1. Ba2SrAl2O6 (space group C2/m): SevenNet-0 (machine-learned potential) formation energy -2.75 eV atom⁻¹
2. CoTaO3 (space group R-3): BLYP (remark: doubtful) directional harmonic mean hole mass ⟨1/mh*⟩⁻¹ 6.456 mₑ